When manganese incorporated on the zinc sublattice (Mn_{Zn}) in zinc(II) oxide (charge +2, spin 3/2, about Cs symmetry, nucleus: Zn with 4 O at 1.93 to 2.13 Å, 3.32 Å from the atom with the most spin, mean of 2 alike) is calculated with PBEsol on HSE06 geometries, the eQV_zz/h (⁶⁷Zn) is 24.7 MHz and the net spin within the atom's Voronoi cell is 0.007 electrons. When an H atom (neighbours Zn at 1.70 Å (which has 3 O), In at 1.97 Å (5 O), In at 2.37 Å (4 O); nearest O at 2.35 and 2.64 Å) at an O vacancy holding one H (charge -1; as H on metal; the missing O was bonded to 2 In and 2 Zn; nearest metals Zn at 1.9 Å, Zn at 2.0 Å, In at 2.2 Å, In at 2.4 Å and Zn at 3.3 Å) in amorphous In-Zn oxide (In:Zn = 1:2) is calculated with LAK on r2SCAN geometries (remark: such values missed their lab check, which had only other elements; a learned potential made the glass; it may ionize in a larger cell; metals trap two of the electrons, and in HSE06 such forms are almost never as stable as charge +1), the ²H quadrupolar coupling constant (C_Q) is -0.041 MHz and the quadrupolar asymmetry parameter ηQ is 0.57. We ran LAK on an O vacancy in a stack of amorphous SiO2 sandwiched between Mo(110) electrodes, with an excess of 1.8 O per nm² (3.6 Å from the electrode's outer plane at interface 1, in the amorphous SiO2, at a site bonded to 2 Si, 8.9×10¹³ per cm²) (remark: one site in one model; includes a wider rearrangement of the stack; not checked against measurements) and found that its E_f at the electrode's EF (O2 molecule reference) is 5.82 eV, its scavenging energy for moving this site's O to an interstitial site inside the electrode (negative = favourable) is 4.80 eV and its ΔE_seg of O from this site to the nearer interface (negative = favourable) is 1.75 eV. We ran r2SCAN-D4//ωB97X-D3(BJ) on the gas-phase reaction MoH2Cp2 + C6H5OH → MoH(OC6H5)Cp2 + H2 (second reactant: a molecular model of a phenolic hydroxyl; surface modeled: an oxidised carbon mask, or a resist) (remark: not checked against measurements) and found that its 298 K reaction enthalpy is -6.5 kJ/mol. When gaseous CH2BrI (name: bromoiodomethane) is calculated with CCSD(T)//ωB97X-D3(BJ), the VIE is 9.62 eV. When Zn/Ni(111) (single adatom) is calculated with RPBE, the d_min(adatom–Ni) at the saddle point of the lowest-energy hopping path is 2.39 angstrom, the transition-state height above the clean surface's topmost atom, for the lowest-barrier hop is 1.99 angstrom, the Bader charge at the saddle point for the most favorable hop is 0.23 e and the unsigned Hirshfeld spin moment of the adatom in the transition state for the easiest hop is 0.00 Bohr magnetons. When a free-standing rutile (P42/mnm) TiO2(100) slab with 3 cation layers (bare) is calculated with r2SCAN+rVV10 (remark: not checked against measurements), the γ_surf (mean of both faces) is 1.26 J/m2 and the magnitude of the vacuum-level offset between the two faces is 0.00 eV. When a Ga atom (bonded to 5 O; 3.81 Å from the defect) at interstitial H (charge -1; as a hydroxyl; nearest metals Ga at 2.6 Å, Ga at 2.6 Å, Ga at 2.7 Å, Ga at 2.8 Å and Ga at 2.8 Å) in a-InGaO (In:Ga = 1:5) is calculated with LAK on r2SCAN geometries (remark: such values missed their lab check; a learned potential made the glass; metals trap two of the electrons, and in HSE06 such forms are almost never as stable as charge +1; includes a lasting rearrangement of the glass), the gallium-71 quadrupolar coupling C_Q is 12.5 MHz. When an O atom (bonded to 2 In and 1 Ga; 3.82 Å from the defect) at interstitial H (charge +1; as a hydroxyl; nearest metals Ga at 2.4 Å, In at 2.5 Å, Ga at 2.7 Å, Ga at 2.8 Å and In at 3.2 Å) in non-crystalline In–Ga–Zn oxide with [In]:[Ga]:[Zn] = 2:2:1 is calculated with DFT-r2SCAN (remark: such values missed their lab check; a learned potential made the glass), the ¹⁷O quadrupole coupling constant (C_Q) is 4.44 MHz and the quadrupolar asymmetry parameter ηQ is 0.73. When the reaction N-H* + SiHCl3 → N-SiHCl2* + HCl (first ligand exchange) on β-Si3N4(0001) with 6.0 NH2 and 6.0 NH per nm² (1.50 nm² cell) is calculated with RPBE//r2SCAN+rVV10 (remark: not checked against measurements), the reaction energy after desorption of the gaseous product, relative to the separated reactants is 0.31 eV, the reaction energy to the adsorbed product state, referenced to the separated reactants, before desorption is 0.44 eV and the energy required to desorb the gaseous product is -0.13 eV. We ran HSE06+D3(BJ) on a dangling bond on twofold Al-coordinated O with H added near the interface between amorphous Al2O3 and a MoS2 monolayer (0.9 Å into the amorphous Al2O3 from interface 2) (remark: one site in one model; a lower structure may be missing; not checked against measurements) and found that its binding energy (positive if bound) relative to interstitial H 6.5 Å into the amorphous Al2O3 (Fermi level at the VBM of monolayer MoS2) is 0.60 eV, its binding energy (positive if bound) relative to interstitial H 6.5 Å into the amorphous Al2O3 (Fermi level at mid-gap of monolayer MoS2) is 0.60 eV and its binding energy (positive if bound) relative to interstitial H 6.5 Å into the amorphous Al2O3 (Fermi level at the CBM of monolayer MoS2) is 0.60 eV. We ran ωB97M-V/SMD//B3LYP-D4 on the third intermediate in the aqueous cleavage of the Si-N bond of Si(NHSiH3)(NH2)2-NH2 (a cluster model of silicon nitride) by HF with H3O⁺ (3 further explicit waters, etchant at 1 mol/L, its parts already together, associative path; at this point: adduct) and found that its WBI of the Si–N bond to the leaving group is 0.55, its IAO net charge q(Si) of the central atom is 1.76 e, its IAO charge q(N) of the leaving atom is -0.81 e and its WBI of the newly formed Si–O bond is 0.79. We ran r2SCAN + transition-state theory on interstitial H in a non-crystalline In-Ga-Zn mixed oxide (In:Ga:Zn = 3:1:2 by moles of metal) (168-atom sample no. 6) (remark: a learned potential made the glass; the activation energy is too high, to judge by measurements; the highest saddle's energy is only estimated; corrected for the glass's own relaxation) and found that its effective activation energy of defect diffusion, charge state +1, 100 to 400 °C is 1.15 eV and its log10 of the Arrhenius prefactor of the diffusivity in cm²/s for charge +1 between 100 and 400 °C is -1.8. When thermal ALD of RuAl on Al-terminated RuAl(100) from Ru(dmbd)(CO)3, then AlH(CH3)2 (doses: 10 Pa for 2 s then 100 Pa for 10 s, with 5 s purges, dmbd: 2,3-dimethylbutadiene) is calculated with a mean-field microkinetic model on optB88-vdW//rev-vdW-DF2 (worse than guessing on published processes) (remark: this model missed its lab check; growth from the precursor alone may be false; the model has no sink for the precursor's carbon, so any that stays limits growth; some by-products' volatility is assumed; the cycles deposit an excess of the co-reactant's metal, with solid Al2O3 favoured; the co-reactant alone keeps depositing its own metal), the net Al gain per ALD cycle at a substrate temperature of 300 °C is 5.3 atoms/nm² and the net Ru gain per ALD cycle at a substrate temperature of 300 °C is 0.00 atoms/nm². When the reaction IrCp(CO)* → Ir(Cp)* + CO* on Al/Ir-terminated IrAl(110) is calculated with rev-vdW-DF2 (remark: this method puts whole depositions too far uphill), the ΔEr (each adsorbed species calculated separately) is -0.34 eV. When tetragonal ditantalum boride (I4/mcm) (r2SCAN structure) is calculated with DFT-PBEsol (remark: the lattice has imaginary phonons at 295 K in one or more functionals), the Sharvin conductance per unit area through the (001) plane is 0.807 ×10¹⁵ S/m², the Sharvin conductance per unit area through the (100) plane is 0.500 ×10¹⁵ S/m², the Sharvin conductance per unit area through the (110) plane is 0.486 ×10¹⁵ S/m², the Sharvin conductance per unit area through the (101) plane is 0.741 ×10¹⁵ S/m² and the Sharvin conductance per unit area through the (111) plane is 0.685 ×10¹⁵ S/m². We ran DFT-HSE06 on germanium incorporated on the nitrogen sublattice (Ge_{N}) in aluminum nitride (charge 0, spin 1/2, about C1 symmetry, nucleus: Al with 3 N at 1.87 to 1.89 Å and 1 Ge at 2.24 Å, 2.24 Å from the atom with the most spin) (remark: the isotropic part lacks core polarization) and found that its smallest-magnitude principal value of the ²⁷Al hyperfine tensor is -5.55 MHz, its ²⁷Al principal hyperfine constant Aii (middle in magnitude) is -11.2 MHz and its ²⁷Al principal hyperfine constant Aii (largest in magnitude) is -11.9 MHz. When monolayer H-terminated Si(110) (one H per top Si atom) after uptake of a further 3.2 H atoms per nm² (1.25 nm² cell) is calculated with r2SCAN+rVV10 (remark: a rebuilt layer, which a real surface needn't reach; from a provisional projection), the ⟨ICOHP⟩ of H–Si bonds, added H bound to 1 Si is -6.17 eV and the mean hydrogen–silicon bond order (ICOBI) for added hydrogen bound to 1 Si is 0.94. We ran harmonic transition-state theory on r2SCAN+rVV10//rev-vdW-DF2 on splitting of CHCHO* into co-products HCO* and CH* on the (110) face of molybdenum (remark: the same calculation in rev-vdW-DF2 missed its lab check on barriers) and found that its log10(kf/s⁻¹) at 200 °C is 6.8, its log10(kf/s⁻¹) at 300 °C is 7.9, its log10(kf/s⁻¹) at 400 °C is 8.7 and its log10 of the site-normalized backward rate constant in s⁻¹ at unit coverages, 300 °C is 0.9. We ran DFT-r2SCAN on Si on the Ni site at the (111) twin boundary in MnP-type NiSi (substituting on the most compressed Ni site, one antisite atom per 1.14 nm²) (remark: not checked against measurements) and found that its E_seg relative to a substitutional site in bulk NiSi (negative if bound) is -0.27 eV. When a Zn atom (neighbours O at 1.85, 1.92 and 2.02 Å; H at 1.65 Å; nearest metal Zn at 2.85 Å; 1.65 Å from the defect) at interstitial H (charge 0; as H on metal; nearest metals Zn at 1.6 Å, Zn at 2.1 Å, Zn at 2.8 Å, Zn at 3.2 Å and In at 3.3 Å) in non-crystalline In–Ga–Zn oxide with [In]:[Ga]:[Zn] = 1:1:2 is calculated with LAK on r2SCAN geometries (remark: a learned potential made the glass; the structure isn't a minimum in HSE06; this form is never the stable one in HSE06), the Ns↑ − Ns↓ in the atom's PAW sphere is 0.000 electrons, the p-orbital spin population in the atom's PAW sphere is 0.014 electrons and the d-projected spin population within the atomic PAW sphere is 0.117 electrons. We ran DFT-r2SCAN on an In atom (neighbours O at 2.09, 2.12 and 2.13 Å; nearest metal Zn at 2.94 Å; 2.29 Å from the defect) with the most spin in its sphere at an O vacancy holding one H (charge 0; as H on metal; the missing O was bonded to 2 In and 2 Zn; nearest metals Zn at 1.9 Å, Zn at 2.1 Å, In at 2.1 Å, In at 2.3 Å and In at 3.7 Å) in amorphous In-Ga-Zn oxide (In:Ga:Zn = 5:1:6) (remark: a learned potential made the glass; this form is never the stable one in HSE06) and found that its Ns↑ − Ns↓ in the atom's PAW sphere is 0.057 electrons, its p-orbital spin population in the atom's PAW sphere is 0.054 electrons and its d-projected spin population within the atomic PAW sphere is 0.004 electrons. We ran DFT-r2SCAN on silver at the coincidence-lattice interface between Cu(111) and the Al-terminated (0001) face of wurtzite-structure AlN (one solute atom per 0.72 nm², matched at 13:9 surface cells, rotated by 13.9°, AlN strained by -2.2% and -2.2%) (remark: this method missed its lab check; an idealized interface, with no sites tried inside the AlN; the conductor would break within itself first; includes a transfer of charge that parted faces wouldn't have) and found that its ΔW_sep per solute atom (Rice-Wang), solute on the AlN fracture surface, negative for embrittlement is -0.36 eV and its change in work of separation per unit area, solute on the AlN fracture surface is -0.08 J/m2. When the reaction MoCl5 → MoCl4* + Cl* at a full inhibitor layer of p-toluidine (bound by toluidine → C7H8N* + ½ H2; 2.0 per nm²) on clean W(110) surface (1.48 nm² cell) is calculated with r2SCAN+rVV10 (remark: not checked against measurements; the adsorbed precursor is ionized, so this holds only at about one per cell; the inhibitors move aside, over an unknown barrier), the barrier height measured from the adsorbed state is 2.97 eV.